Computed values

According to HSE06, W3MoO12 in Pmm2 (-1.5% uniaxial strain along [010]) has a calculated band gap Eg of 1.46 eV.